DFT results

optPBE-vdW predicts that triclinic C10H11NTe (space group P-1, triclinic) (pressure: 4 GPa) (remark: doubtful) has an effective mass of electrons of 2.46 m_e.